- rhombohedral Ga1 In1 O3 (R3c): PBEsol m_e* 0.18 m0